Computed values

Q: What does r2SCAN+rVV10 give for Sr3EuCl8 (I4/mmm) (at 300 K)?
A: The 100 × F_cubic/F_harmonic at classical thermal displacements is 23, the 100 × τ_4ph⁻¹/τ_total⁻¹ for heat-carrying modes is 10 and the percentage of lattice thermal conductivity from wave-like tunnelling is 15.

Q: What does r²SCAN give for Mg2SeS (R-3m, rhombohedral) (at 300 K)?
A: The 100 × F_cubic/F_harmonic at classical thermal displacements is 19, the 100 × τ_4ph⁻¹/τ_total⁻¹ for heat-carrying modes is 12 and the percentage of lattice thermal conductivity from wave-like tunnelling is 4.

Q: What does r²SCAN give for BaMg3TiN4 (Cm, monoclinic) (at 300 K)?
A: The 100 × F_cubic/F_harmonic at classical thermal displacements is 15, the 100 × τ_4ph⁻¹/τ_total⁻¹ for heat-carrying modes is 4 and the percentage of lattice thermal conductivity from wave-like tunnelling is 3.

Q: What does r²SCAN give for Ca2N2F (C2/c, monoclinic) (at 600 K)?
A: The 100 × F_cubic/F_harmonic at classical thermal displacements is 28, the 100 × τ_4ph⁻¹/τ_total⁻¹ for heat-carrying modes is 15 and the percentage of lattice thermal conductivity from wave-like tunnelling is 10.

Task: estimate the r²SCAN result for hexagonal MoP (at 600 K).
Answer: 100 × F_cubic/F_harmonic at classical thermal displacements 16, 100 × τ_4ph⁻¹/τ_total⁻¹ for heat-carrying modes 6 and percentage of lattice thermal conductivity from wave-like tunnelling 0.00

Task: estimate the r²SCAN result for CdBe2Se3 (Fdd2, orthorhombic) (at 600 K).
Answer: 100 × F_cubic/F_harmonic at classical thermal displacements 25, 100 × τ_4ph⁻¹/τ_total⁻¹ for heat-carrying modes 15 and percentage of lattice thermal conductivity from wave-like tunnelling 10

Task: estimate the r2SCAN+rVV10 result for WMo3S8 (P-6m2, hexagonal) (at 600 K).
Answer: 100 × F_cubic/F_harmonic at classical thermal displacements 17, 100 × τ_4ph⁻¹/τ_total⁻¹ for heat-carrying modes 6 and percentage of lattice thermal conductivity from wave-like tunnelling 0.00

Q: What does r2SCAN+rVV10 give for BiInTe (Pnma, orthorhombic) (at 600 K)?
A: The 100 × F_cubic/F_harmonic at classical thermal displacements is 28, the 100 × τ_4ph⁻¹/τ_total⁻¹ for heat-carrying modes is 18 and the percentage of lattice thermal conductivity from wave-like tunnelling is 5.

Q: What does r²SCAN give for Rb2Ti6O13 (C2/m, monoclinic) (at 600 K)?
A: The 100 × F_cubic/F_harmonic at classical thermal displacements is 20, the 100 × τ_4ph⁻¹/τ_total⁻¹ for heat-carrying modes is 13 and the percentage of lattice thermal conductivity from wave-like tunnelling is 37.

Task: estimate the r²SCAN result for AgMnCrS4 (Imma, orthorhombic) (at 300 K).
Answer: 100 × F_cubic/F_harmonic at classical thermal displacements 18, 100 × τ_4ph⁻¹/τ_total⁻¹ for heat-carrying modes 7 and percentage of lattice thermal conductivity from wave-like tunnelling 4

Task: estimate the r²SCAN result for dolomite-type BaTi(BO3)2 (R-3, rhombohedral) (at 300 K).
Answer: 100 × F_cubic/F_harmonic at classical thermal displacements 14, 100 × τ_4ph⁻¹/τ_total⁻¹ for heat-carrying modes 24 and percentage of lattice thermal conductivity from wave-like tunnelling 19

Task: estimate the r2SCAN+U result for FeTaO4 (Pbcn, orthorhombic) (at 600 K).
Answer: 100 × F_cubic/F_harmonic at classical thermal displacements 20, 100 × τ_4ph⁻¹/τ_total⁻¹ for heat-carrying modes 9 and percentage of lattice thermal conductivity from wave-like tunnelling 24

Task: estimate the r2SCAN+U result for CrUO4 (Pbcn) (at 300 K).
Answer: 100 × F_cubic/F_harmonic at classical thermal displacements 14, 100 × τ_4ph⁻¹/τ_total⁻¹ for heat-carrying modes 2 and percentage of lattice thermal conductivity from wave-like tunnelling 2

Task: estimate the r²SCAN result for PdP2O6 (Pmna) (at 300 K).
Answer: 100 × F_cubic/F_harmonic at classical thermal displacements 13, 100 × τ_4ph⁻¹/τ_total⁻¹ for heat-carrying modes 15 and percentage of lattice thermal conductivity from wave-like tunnelling 2

Q: What does r²SCAN give for Hf7ZrO16 (P1, triclinic) (at 600 K)?
A: The 100 × F_cubic/F_harmonic at classical thermal displacements is 17, the 100 × τ_4ph⁻¹/τ_total⁻¹ for heat-carrying modes is 5 and the percentage of lattice thermal conductivity from wave-like tunnelling is 19.

Q: What does r2SCAN+U give for AgFeO2 (C2/c) (at 300 K)?
A: The 100 × F_cubic/F_harmonic at classical thermal displacements is 20, the 100 × τ_4ph⁻¹/τ_total⁻¹ for heat-carrying modes is 12 and the percentage of lattice thermal conductivity from wave-like tunnelling is 4.

Task: estimate the r²SCAN result for GaAlF6 (R-3, rhombohedral) (at 600 K).
Answer: 100 × F_cubic/F_harmonic at classical thermal displacements 22, 100 × τ_4ph⁻¹/τ_total⁻¹ for heat-carrying modes 12 and percentage of lattice thermal conductivity from wave-like tunnelling 10

Task: estimate the r²SCAN result for WC-type NbN (P-6m2, hexagonal) (at 600 K).
Answer: 100 × F_cubic/F_harmonic at classical thermal displacements 12, 100 × τ_4ph⁻¹/τ_total⁻¹ for heat-carrying modes 4 and percentage of lattice thermal conductivity from wave-like tunnelling 0.00

Task: estimate the r2SCAN+U result for Ba2Ni3O8 (C2/m, monoclinic) (at 300 K).
Answer: 100 × F_cubic/F_harmonic at classical thermal displacements 14, 100 × τ_4ph⁻¹/τ_total⁻¹ for heat-carrying modes 3 and percentage of lattice thermal conductivity from wave-like tunnelling 2

Q: What does r²SCAN give for RbLuBeF6 (P21/m) (at 600 K)?
A: The 100 × F_cubic/F_harmonic at classical thermal displacements is 26, the 100 × τ_4ph⁻¹/τ_total⁻¹ for heat-carrying modes is 22 and the percentage of lattice thermal conductivity from wave-like tunnelling is 35.

Q: What does r²SCAN give for CuScF5 (C2/c, monoclinic) (at 300 K)?
A: The 100 × F_cubic/F_harmonic at classical thermal displacements is 19, the 100 × τ_4ph⁻¹/τ_total⁻¹ for heat-carrying modes is 20 and the percentage of lattice thermal conductivity from wave-like tunnelling is 22.

Task: estimate the r²SCAN result for K2NaAlO3 (Cmme) (at 300 K).
Answer: 100 × F_cubic/F_harmonic at classical thermal displacements 19, 100 × τ_4ph⁻¹/τ_total⁻¹ for heat-carrying modes 11 and percentage of lattice thermal conductivity from wave-like tunnelling 12

Q: What does r2SCAN+rVV10 give for GeS (P3m1) (at 600 K)?
A: The 100 × F_cubic/F_harmonic at classical thermal displacements is 24, the 100 × τ_4ph⁻¹/τ_total⁻¹ for heat-carrying modes is 17 and the percentage of lattice thermal conductivity from wave-like tunnelling is 2.

Q: What does r²SCAN give for CoGe (Pnma, orthorhombic) (at 600 K)?
A: The 100 × F_cubic/F_harmonic at classical thermal displacements is 22, the 100 × τ_4ph⁻¹/τ_total⁻¹ for heat-carrying modes is 13 and the percentage of lattice thermal conductivity from wave-like tunnelling is 3.

Q: What does r²SCAN give for YbCuW2O8 (P2/c) (at 600 K)?
A: The 100 × F_cubic/F_harmonic at classical thermal displacements is 23, the 100 × τ_4ph⁻¹/τ_total⁻¹ for heat-carrying modes is 15 and the percentage of lattice thermal conductivity from wave-like tunnelling is 45.

Q: What does r²SCAN give for YbVO4 (I4_1/amd, tetragonal) (at 300 K)?
A: The 100 × F_cubic/F_harmonic at classical thermal displacements is 14, the 100 × τ_4ph⁻¹/τ_total⁻¹ for heat-carrying modes is 13 and the percentage of lattice thermal conductivity from wave-like tunnelling is 8.

Task: estimate the r²SCAN result for BiCuS (P1, triclinic) (at 300 K).
Answer: 100 × F_cubic/F_harmonic at classical thermal displacements 28, 100 × τ_4ph⁻¹/τ_total⁻¹ for heat-carrying modes 25 and percentage of lattice thermal conductivity from wave-like tunnelling 11

Task: estimate the r2SCAN+rVV10 result for MnPt3O8 (R-3m) (at 600 K).
Answer: 100 × F_cubic/F_harmonic at classical thermal displacements 17, 100 × τ_4ph⁻¹/τ_total⁻¹ for heat-carrying modes 7 and percentage of lattice thermal conductivity from wave-like tunnelling 1

Task: estimate the r²SCAN result for GeTa2O6 (Cc, monoclinic) (at 600 K).
Answer: 100 × F_cubic/F_harmonic at classical thermal displacements 20, 100 × τ_4ph⁻¹/τ_total⁻¹ for heat-carrying modes 8 and percentage of lattice thermal conductivity from wave-like tunnelling 24

Q: What does r2SCAN+rVV10 give for SrCaZnSbAs (Cmc2_1, orthorhombic) (at 300 K)?
A: The 100 × F_cubic/F_harmonic at classical thermal displacements is 19, the 100 × τ_4ph⁻¹/τ_total⁻¹ for heat-carrying modes is 7 and the percentage of lattice thermal conductivity from wave-like tunnelling is 7.

Task: estimate the r²SCAN result for AgGaO2 (Pna21) (at 300 K).
Answer: 100 × F_cubic/F_harmonic at classical thermal displacements 20, 100 × τ_4ph⁻¹/τ_total⁻¹ for heat-carrying modes 32 and percentage of lattice thermal conductivity from wave-like tunnelling 38

Task: estimate the r2SCAN+U result for NiAl2O4 (P4_122, tetragonal) (at 300 K).
Answer: 100 × F_cubic/F_harmonic at classical thermal displacements 13, 100 × τ_4ph⁻¹/τ_total⁻¹ for heat-carrying modes 2 and percentage of lattice thermal conductivity from wave-like tunnelling 2